Simulation summary

| crystal | space group | system | theory | result |
|---|---|---|---|---|
| α-alumina | - | substitutional sulfur on the oxygen site (S_O) | HSE06 hybrid DFT | nearest-neighbour S–O distance, charge state +4 1.60 angstrom; off-center distance of the S dopant, charge state +4 1.27 angstrom; nearest-neighbour S–O distance, charge state +2 1.71 angstrom; off-center distance of the S dopant, charge state +2 0.42 angstrom; nearest-neighbour S–Al distance, charge state 0 2.10 angstrom; off-center distance of the S dopant, charge state 0 0.12 angstrom |
| rutile SnO2 | P42/mnm | S on O's site | r2SCAN meta-GGA | nearest-neighbour S–O distance, charge state +6 1.53 angstrom; off-center distance of the S dopant, charge state +6 1.74 angstrom; nearest-neighbour S–O distance, charge state +4 1.62 angstrom; off-center distance of the S dopant, charge state +4 1.44 angstrom; nearest-neighbour S–Sn distance, charge state 0 2.29 angstrom; off-center distance of the S dopant, charge state 0 0.48 angstrom |
| ferroelectric lithium niobate | - | substitutional sulfur on the oxygen site (S_O) | HSE06 hybrid DFT | nearest-neighbour S–O distance, charge state +6 1.55 angstrom; off-center distance of the S dopant, charge state +6 2.22 angstrom; nearest-neighbour S–O distance, charge state +2 1.67 angstrom; off-center distance of the S dopant, charge state +2 0.71 angstrom; nearest-neighbour S–Li distance, charge state 0 2.21 angstrom; off-center distance of the S dopant, charge state 0 0.35 angstrom |
| cubic Sc2O3 | Ia-3 | S on O's site | HSE06 hybrid DFT | nearest-neighbour S–O distance, charge state +6 1.50 angstrom; off-center distance of the S dopant, charge state +6 1.79 angstrom; nearest-neighbour S–O distance, charge state +4 1.60 angstrom; off-center distance of the S dopant, charge state +4 1.85 angstrom; nearest-neighbour S–O distance, charge state +2 1.68 angstrom; off-center distance of the S dopant, charge state +2 0.79 angstrom |